DFT results

Within DFT (r2SCAN), Pd7InBi2Sb2 in C2/m is found to have an ω_p of 4.18 eV, an RMS Fermi velocity of 6.02 ×10⁵ m/s, a ρ_0λ product of 18.4 ×10⁻¹⁶ Ω m², a lowest free-carrier plasma energy of 2.39 eV, a largest principal value of ω_p of 4.94 eV and a resistivity–mean free path product along the best axis of 13.8 ×10⁻¹⁶ Ω m².
MgAgAu4 in C2/m was studied in DFT (r2SCAN), where its ω_p equals 7.33 eV, its RMS Fermi velocity equals 11.7 ×10⁵ m/s, its ρ_0λ product equals 11.1 ×10⁻¹⁶ Ω m², its lowest free-carrier plasma energy equals 7.31 eV, its largest principal value of ω_p equals 7.37 eV and its resistivity–mean free path product along the best axis equals 10.7 ×10⁻¹⁶ Ω m².
Na2PaPuS4 in P2/m was studied in DFT (r2SCAN), where its ω_p equals 0.91 eV, its RMS Fermi velocity equals 1.55 ×10⁵ m/s, its ρ_0λ product equals 95.0 ×10⁻¹⁶ Ω m², its lowest free-carrier plasma energy equals 0.57 eV, its largest principal value of ω_p equals 1.31 eV and its resistivity–mean free path product along the best axis equals 44.8 ×10⁻¹⁶ Ω m².
Within DFT (r2SCAN), rhombohedral Ca2Mg3Rh in No. 166 is found to have an ω_p of 3.17 eV, an RMS Fermi velocity of 5.69 ×10⁵ m/s, a ρ_0λ product of 30.6 ×10⁻¹⁶ Ω m², a lowest free-carrier plasma energy of 3.01 eV, a largest principal value of ω_p of 3.24 eV and a resistivity–mean free path product along the best axis of 29.6 ×10⁻¹⁶ Ω m².